First-principles data

MS0 gives a Cd_Mg center (next to 3 Ag, 4 Au, 6 Mg and 1 Rh) in Mg4RhAu2Ag (space group R-3m) (1-in-16 replacement) a density of electronic states g(E) within roughly 0.4 eV on either side of the Fermi level of 0.320 states/eV per atom.
rMS-RPBEl predicts that a N_O center in AgCd2GaO4 (space group I-42m) (1-in-16 replacement) has a density of electronic states g(E) within roughly 0.4 eV on either side of the Fermi level of 0.285 states/eV per atom.
LDA gives a Cd_Zn center in Y2Pd4ZnSi3 (space group P-4m2) (1-in-4 replacement) a density of electronic states g(E) within roughly 0.4 eV on either side of the Fermi level of 0.563 states/eV per atom.
LDA predicts that a Cu_Ag center in Pd2AgSe4 (space group I4_1/amd) (1-in-4 replacement) has a density of electronic states g(E) within roughly 0.4 eV on either side of the Fermi level of 0.482 states/eV per atom.
r2SCAN gives a V_Ni[0] center (4-fold site) in Sr2RhNi3Sb4 (space group P-4m2) (30 atoms/cell) a density of electronic states g(E) within roughly 0.4 eV on either side of the Fermi level of 0.578 states/eV per atom.
r2SCAN gives a Zn_Mg center in Ca3Mg2Ag (space group P4/mmm) (1-in-8 replacement) a density of electronic states g(E) within roughly 0.4 eV on either side of the Fermi level of 0.710 states/eV per atom.
HSE06 predicts that Ta2Nb2MoP5 (space group P-6m2) has a density of electronic states g(E) within roughly 0.4 eV on either side of the Fermi level of 0.233 states/eV per atom.
HSE06 gives a La_Ba center in double perovskite Ba2NiOsO6 (1-in-8 replacement) (remark: doubtful: the run may have ended in a false, metastable or unconverged electronic or spin state) a density of electronic states g(E) within roughly 0.4 eV on either side of the Fermi level of 0.099 states/eV per atom.
HSE06 predicts that an Ir_Ru[0] center (site 1 of 2) in Ru2IrCuAl4 (space group P4/mmm) (32 atoms/cell) has a density of electronic states g(E) within roughly 0.4 eV on either side of the Fermi level of 0.183 states/eV per atom.
MS-PBEl predicts that a V_Co[0] center (site 1 of 2) in MgCo2BiO6 (space group R3) (40 atoms/cell) has a density of electronic states g(E) within roughly 0.4 eV on either side of the Fermi level of 0.157 states/eV per atom.
PBEsol predicts that ZrNi8Zn3 (space group P3m1) has a density of electronic states g(E) within roughly 0.4 eV on either side of the Fermi level of 0.999 states/eV per atom.
OFR2 gives a neutral Ir vacancy in SrTaIr (space group P4/nmm) (24-atom cell) a density of electronic states g(E) within roughly 0.4 eV on either side of the Fermi level of 0.786 states/eV per atom.
HSE06 predicts that La3RhIn3Si2 (space group P31m) has a density of electronic states g(E) within roughly 0.4 eV on either side of the Fermi level of 0.285 states/eV per atom.
PBEsol predicts that a V_Ba[0] center in BaIrNiAs2 (space group I-4m2) (25 atoms/cell) has a density of electronic states g(E) within roughly 0.4 eV on either side of the Fermi level of 0.760 states/eV per atom.
HSE12s gives a La_Rh[0] center in LaRhAl5 (space group P4/mmm) (28 atoms/cell) (remark: doubtful: a label or description may not fit the structure that was computed) a density of electronic states g(E) within roughly 0.4 eV on either side of the Fermi level of 0.377 states/eV per atom.
PBEsol gives a Hg_Al center in MoSi2-type Au2Al (1-in-9 replacement) a density of electronic states g(E) within roughly 0.4 eV on either side of the Fermi level of 0.250 states/eV per atom.